DFT results

We ran r2SCAN on CaAg2Si2 (space group I4/mmm) and found that its phonon-limited resistivity at 300 K along the best direction in r2SCAN, with any correction for spin-orbit coupling is 6.79 μΩ cm. When TmNi6Si4 (space group P-6m2) is calculated with r2SCAN, the phonon-limited resistivity at 300 K along the best direction in r2SCAN, with any correction for spin-orbit coupling is 17.82 μΩ cm. We ran r2SCAN on La3AgO (space group Cmcm) and found that its phonon-limited resistivity at 300 K along the best direction in r2SCAN, with any correction for spin-orbit coupling is 107.11 μΩ cm. When Y6N5 (space group C2/m) is calculated with r2SCAN, the phonon-limited resistivity at 300 K along the best direction in r2SCAN, with any correction for spin-orbit coupling is 23.22 μΩ cm. We ran r2SCAN on Li2AgGa (space group F-43m) (spin-orbit: if heavy) and found that its phonon-limited resistivity at 300 K along the best direction in r2SCAN, with any correction for spin-orbit coupling is 8.15 μΩ cm, its ratio of the highest to the lowest resistivity by direction in r2SCAN, with any correction for spin-orbit coupling is 1.00, its phonon-limited resistivity at 77 K by Ziman's formula in r2SCAN, with any correction for spin-orbit coupling is 1.33 μΩ cm, its rise of the phonon-limited resistivity with temperature at 300 K in r2SCAN, with any correction for spin-orbit coupling is 0.370 % per K, its Drude lifetime of the electrons at 300 K in r2SCAN, with any correction for spin-orbit coupling is 10.0 fs and its plasma energy in r2SCAN, with any correction for spin-orbit coupling is 7.75 eV. We ran r2SCAN on ZrNb2C3 (space group P-3m1) (spin-orbit: if heavy) and found that its phonon-limited resistivity at 300 K along the best direction in r2SCAN, with any correction for spin-orbit coupling is 28.19 μΩ cm, its ratio of the highest to the lowest resistivity by direction in r2SCAN, with any correction for spin-orbit coupling is 1.04, its phonon-limited resistivity at 77 K by Ziman's formula is 3.09 μΩ cm, its rise of the phonon-limited resistivity with temperature at 300 K in r2SCAN, with any correction for spin-orbit coupling is 0.426 % per K, its Drude lifetime of the electrons at 300 K in r2SCAN, with any correction for spin-orbit coupling is 5.9 fs and its plasma energy in r2SCAN, with any correction for spin-orbit coupling is 5.41 eV. When Nb2VC2 (space group C2/c) (spin-orbit: if heavy) is calculated with r2SCAN, the phonon-limited resistivity at 300 K along the best direction in r2SCAN, with any correction for spin-orbit coupling is 18.91 μΩ cm, the ratio of the highest to the lowest resistivity by direction in r2SCAN, with any correction for spin-orbit coupling is 2.87, the phonon-limited resistivity at 77 K by Ziman's formula in r2SCAN, with any correction for spin-orbit coupling is 3.62 μΩ cm, the rise of the phonon-limited resistivity with temperature at 300 K in r2SCAN, with any correction for spin-orbit coupling is 0.414 % per K, the Drude lifetime of the electrons at 300 K is 10.9 fs and the plasma energy in r2SCAN is 3.72 eV. When TiGeSi (space group Cmcm) (spin-orbit: if heavy) is calculated with r2SCAN, the phonon-limited resistivity at 300 K along the best direction in r2SCAN, with any correction for spin-orbit coupling is 17.31 μΩ cm, the ratio of the highest to the lowest resistivity by direction in r2SCAN, with any correction for spin-orbit coupling is 2.85, the phonon-limited resistivity at 77 K by Ziman's formula in r2SCAN, with any correction for spin-orbit coupling is 2.05 μΩ cm, the rise of the phonon-limited resistivity with temperature at 300 K is 0.403 % per K, the Drude lifetime of the electrons at 300 K in r2SCAN, with any correction for spin-orbit coupling is 19.9 fs and the plasma energy in r2SCAN, with any correction for spin-orbit coupling is 3.27 eV. We ran r2SCAN on LaCu2Ge2 (space group I4/mmm) and found that its phonon-limited resistivity at 300 K along the best direction in r2SCAN, with any correction for spin-orbit coupling is 12.82 μΩ cm. We ran r2SCAN on ZrTiAs (space group I4/mmm) and found that its phonon-limited resistivity at 300 K along the best direction in r2SCAN, with any correction for spin-orbit coupling is 15.26 μΩ cm. When Sc8As4S3 (space group C2/m) is calculated with r2SCAN, the phonon-limited resistivity at 300 K along the best direction in r2SCAN, with any correction for spin-orbit coupling is 42.42 μΩ cm. When antiperovskite La3InN is calculated with r2SCAN, the phonon-limited resistivity at 300 K along the best direction in r2SCAN, with any correction for spin-orbit coupling is 39.66 μΩ cm. We ran r2SCAN on LaMgCu2 (space group P63/mmc) and found that its phonon-limited resistivity at 300 K along the best direction in r2SCAN, with any correction for spin-orbit coupling is 28.78 μΩ cm. We ran r2SCAN on Ti3Al (space group P63/mmc) and found that its phonon-limited resistivity at 300 K along the best direction in r2SCAN, with any correction for spin-orbit coupling is 27.92 μΩ cm. We ran r2SCAN on ZrPd2P2 (space group P-3m1) and found that its phonon-limited resistivity at 300 K along the best direction in r2SCAN, with any correction for spin-orbit coupling is 20.94 μΩ cm. When CaCu5-type YCu5 (space group P6/mmm) is calculated with r2SCAN, the phonon-limited resistivity at 300 K along the best direction in r2SCAN, with any correction for spin-orbit coupling is 5.47 μΩ cm.